gas-phase ion-pair formation e⁻ + CuCp(NCMe) → CuCp⁻ + MeCN⁺ + e⁻, NCMe: acetonitrile by B2GP-PLYP-D3(BJ)//ωB97X-D3(BJ) (remark: not checked against measurements; a structure keeps a stray imaginary mode) => thermochemical threshold energy at 0 K 12.90 eV
gas-phase dissociative electron attachment e⁻ + HfCl3(OiPr) → HfCl3⁻ + OiPr by PBE0-D3(BJ)//ωB97X-D3(BJ) (remark: not checked against measurements) => thermochemical threshold energy at 0 K 4.11 eV
gas-phase NCO⁺ formation via e⁻ + SiF3(NCO) → SiF3 + NCO⁺ + 2e⁻ by r2SCAN-D4//ωB97X-D3(BJ) (remark: not checked against measurements) => thermochemical threshold energy at 0 K 17.01 eV
gas-phase dissociative ionization e⁻ + AuMe(C2H4) → AuMe + C2H4⁺ + 2 e⁻ by CCSD(T)//ωB97X-D3(BJ) (remark: not checked against measurements) => thermochemical threshold energy at 0 K 11.61 eV
gas-phase dissociative electron attachment e⁻ + BMe2Et → BMeEt + CH3⁻ by B2GP-PLYP-D3(BJ)//ωB97X-D3(BJ) (remark: not checked against measurements) => thermochemical threshold energy at 0 K 4.35 eV
gas-phase dissociative electron attachment e⁻ + Cu(acac)(CNMe) → Cu(CNMe) + acac⁻, CNMe: methyl isocyanide, acac: acetylacetonato by PBE0-D3(BJ)//ωB97X-D3(BJ) (remark: not checked against measurements) => thermochemical threshold energy at 0 K 1.66 eV
the gas-phase dissociative ionization e⁻ + Zr(NMe2)4 → Zr(NMe2)3 + NMe2⁺ + 2 e⁻ by ωB97M-V//ωB97X-D3(BJ) (remark: not checked against measurements; a ground state's spin is unsure; the ion is taken intact, though it has a lower isomer) => thermochemical threshold energy at 0 K 12.61 eV
gas-phase NH3⁺ formation via e⁻ + AlCl2(NH3) → AlCl2 + NH3⁺ + 2e⁻ by PBE0-D3(BJ)//ωB97X-D3(BJ) (remark: not checked against measurements) => thermochemical threshold energy at 0 K 11.21 eV
gas-phase ion-pair formation e⁻ + GeH(NMe2) → GeH⁺ + NMe2⁻ + e⁻ by r2SCAN-D4//ωB97X-D3(BJ) (remark: not checked against measurements) => thermochemical threshold energy at 0 K 10.78 eV
gas-phase dissociative electron attachment e⁻ + Ir(OMe)3 → Ir(OMe)2⁻ + OCH3 by ωB97M-V//ωB97X-D3(BJ) (remark: not checked against measurements) => thermochemical threshold energy at 0 K 0.91 eV
the gas-phase dissociative electron attachment e⁻ + IrO2Br2 → IrO2Br⁻ + Br by PBE0-D3(BJ)//ωB97X-D3(BJ) (remark: not checked against measurements) => thermochemical threshold energy at 0 K -1.54 eV
formation of the loosely bound complex BF(OH2)⁻ and a free F atom by DEA to BF2(OH2) in the gas phase by r2SCAN-D4//ωB97X-D3(BJ) (remark: not checked against measurements) => thermochemical threshold energy at 0 K 2.71 eV
gas-phase dissociative electron attachment e⁻ + Ge(OH)(OtBu) → Ge(OH)⁻ + OtBu by ωB97M-V//ωB97X-D3(BJ) (remark: not checked against measurements) => thermochemical threshold energy at 0 K 3.48 eV
gas-phase dissociative electron attachment e⁻ + EtCOMe → CH3CH2C(O)CH2⁻ + H, parent molecule: 2-butanone by CCSD(T)//ωB97X-D3(BJ) (remark: not checked against measurements) => thermochemical threshold energy at 0 K 2.35 eV
the gas-phase dissociative electron attachment e⁻ + InCl3(thf) → InCl2(thf)⁻ + Cl, thf: tetrahydrofuran by B2GP-PLYP-D3(BJ)//ωB97X-D3(BJ) (remark: not checked against measurements) => thermochemical threshold energy at 0 K 1.10 eV
reaction CBr3I(g) + e⁻ → CBr2I(g) + Br⁻(g) by r2SCAN-D4//ωB97X-D3(BJ) (remark: not checked against measurements) => thermochemical threshold energy at 0 K -1.26 eV
the gas-phase ion-pair formation e⁻ + HfOI → HfI⁺ + O⁻ + e⁻ by PBE0-D3(BJ)//ωB97X-D3(BJ) (remark: not checked against measurements) => thermochemical threshold energy at 0 K 13.04 eV
the gas-phase ion-pair formation e⁻ + Sn(hmds)2 → Sn(hmds)⁺ + hmds⁻ + e⁻, hmds: bis(trimethylsilyl)amido by PBE0-D3(BJ)//ωB97X-D3(BJ) (remark: not checked against measurements) => thermochemical threshold energy at 0 K 6.53 eV
gas-phase dissociative ionization e⁻ + Sn(iPr)(NMe2)3 → Sn(iPr)(NMe2)2⁺ + NMe2 + 2 e⁻ by B2GP-PLYP-D3(BJ)//ωB97X-D3(BJ) (remark: not checked against measurements) => thermochemical threshold energy at 0 K 8.41 eV
dipolar dissociation (DD) channel e⁻ + SiHFCl → F⁻ + [SiHCl]⁺ + e⁻ (gas phase) by CCSD(T)//ωB97X-D3(BJ) (remark: not checked against measurements) => thermochemical threshold energy at 0 K 10.93 eV
capture of a free electron by vapor-phase SiOF(OH) with dissociation to SiOF⁻ + OH by PBE0-D3(BJ)//ωB97X-D3(BJ) (remark: not checked against measurements) => thermochemical threshold energy at 0 K 2.33 eV
IrCl(CO)⁻ + CO⁺ ion-pair channel of gas-phase IrCl(CO)2 under electron impact by CCSD(T)//ωB97X-D3(BJ) (remark: not checked against measurements) => thermochemical threshold energy at 0 K 13.18 eV
dipolar dissociation (DD) channel e⁻ + MgF2 → F⁻ + [MgF]⁺ + e⁻ (gas phase) by B2GP-PLYP-D3(BJ)//ωB97X-D3(BJ) (remark: not checked against measurements) => thermochemical threshold energy at 0 K 10.47 eV
the gas-phase ion-pair formation e⁻ + NbMe4 → NbMe3⁺ + CH3⁻ + e⁻ by B2GP-PLYP-D3(BJ)//ωB97X-D3(BJ) (remark: not checked against measurements) => thermochemical threshold energy at 0 K 9.26 eV
gas-phase dissociative electron attachment e⁻ + Ge(CH2SiMe3)Cl3 → Ge(CH2SiMe3)Cl2 + Cl⁻ by ωB97M-V//ωB97X-D3(BJ) (remark: not checked against measurements) => thermochemical threshold energy at 0 K 0.41 eV
non-resonant production of the Lu⁺/I⁻ ion pair by electron impact on gaseous LuI by B2GP-PLYP-D3(BJ)//ωB97X-D3(BJ) (remark: not checked against measurements) => thermochemical threshold energy at 0 K 6.46 eV
gas-phase dissociative electron attachment e⁻ + Rh(EtCp)(C2H4) → Rh(EtCp)⁻ + C2H4 by ωB97M-V//ωB97X-D3(BJ) (remark: not checked against measurements) => thermochemical threshold energy at 0 K 1.24 eV
dipolar dissociation (DD) channel e⁻ + ReOBr → O⁻ + [ReBr]⁺ + e⁻ (gas phase) by r2SCAN-D4//ωB97X-D3(BJ) (remark: not checked against measurements; includes a large, rough spin-orbit shift) => thermochemical threshold energy at 0 K 13.11 eV
gas-phase ion-pair formation e⁻ + SiF(OMe)2 → SiF(OMe)⁻ + OCH3⁺ (rearranged) + e⁻ by PBE0-D3(BJ)//ωB97X-D3(BJ) (remark: not checked against measurements) => thermochemical threshold energy at 0 K 10.01 eV
gas-phase DEA reaction WF3Cl2 + e⁻ → WF2Cl2⁻ + F by PBE0-D3(BJ)//ωB97X-D3(BJ) (remark: not checked against measurements) => thermochemical threshold energy at 0 K 2.38 eV
gas-phase dissociative ionization e⁻ + CoCl2(OMe2) → CoCl(OMe2)⁺ + Cl + 2 e⁻ by r2SCAN-D4//ωB97X-D3(BJ) (remark: not checked against measurements) => thermochemical threshold energy at 0 K 10.99 eV
gas-phase dissociative electron attachment e⁻ + SbH2(NHMe) → SbH(NHMe) + H⁻ by r2SCAN-D4//ωB97X-D3(BJ) (remark: not checked against measurements) => thermochemical threshold energy at 0 K 1.91 eV